DFT results

Within PBEsol on r2SCAN+rVV10 geometries, a perovskite (BaZrO3)_8 cell with Y occupying 1 and Ta occupying 1 of the Zr positions (lowest arrangement found, stress-free, space group P4/m, pseudocubic axes a ≤ b ≤ c) (remark: not checked against measurements) is found to have an average Born effective charge of Ta along the a axis of 7.25 e, an average Ta Born charge Z* parallel to b of 7.25 e, an average dynamical effective charge of tantalum in the c direction of 6.73 e, an average Born effective charge of Y along the a axis of 4.62 e, an average Y Born charge Z* parallel to b of 4.62 e and an average dynamical effective charge of yttrium in the c direction of 4.55 e.